Simulation summary

With r²SCAN, we obtain for TiPt2Cu (space group I4/mmm) an E_form of -0.83 eV atom⁻¹.
With GAM, we obtain for Sn2WMo2S10 (space group Cm) (remark: doubtful: it includes the strain energy of another functional's geometry) an E_form of -0.08 eV atom⁻¹.
With r²SCAN+SOC, we obtain for Rh2Pd (space group I4/mmm, tetragonal) an E_form of 0.07 eV atom⁻¹.
With PBEsol, we obtain for Cr2Hf2C3 (space group R3m, rhombohedral) (remark: doubtful) an E_form of -0.41 eV atom⁻¹.